Simulation summary

compound & space group & case & functional & remark & result \\
\hline
CdZn3Sb8O16 & #3 & - & r2SCAN+rVV10 & - & calculated band gap 2.88 eV \\
LiY3O3N & #221 & - & r2SCAN, from the optical spectrum & - & free-carrier plasma energy 4.44 eV \\
CaZn2TiTaN5 & #9 & - & HSE06 & - & calculated lowest direct bandgap 3.56 eV; mass per unit volume 5.79 g cm⁻³ \\
strontium gallate & #62 & - & r2SCAN & - & mass per unit volume 6.26 g cm⁻³; E_hull (compound itself excluded from the hull) 95 meV per atom; cohesive energy per atom 5.02 eV/atom \\
sodium trivanadate & #11 & temperature: 300 & Boltzmann equation in PET-MAD, on a structure that the potential relaxed and DFT didn't & - & relative coherence contribution to the lattice thermal conductivity at 300 K (BTE, machine-learned potential) 19.22 %; four-phonon scattering fraction for heat-carrying phonons at 300 K (BTE, MLIP) 10.9 %; mean free path above which phonons carry half of the heat at 300 K (Boltzmann transport, machine-learned potential) 6.0 nm; BTE-calculated a-axis lattice thermal conductivity κ_L at T = 300 K using a machine learning potential (MLP) 0.97 W/m-K; BTE-calculated LTC along the b axis at 300 K using a machine-learning force field (MLFF) 5.43 W/m-K; lattice thermal conductivity along [001] at 300 K obtained by solving the BTE with MLIP force constants 1.88 W/m-K \\
K2Na6PdGa & P4/nmm & - & r2SCAN & - & formation enthalpy -0.10 eV/atom \\
silver manganese palladium oxide Ag4Mn3PdO6 & #12 & - & r2SCAN & - & formation enthalpy -1.23 eV/atom \\
DyZrSb & I4/mmm & - & r2SCAN & 4f moments left out; the magnetic order is undecided & magnetic moment per atom 0.07 μB/atom \\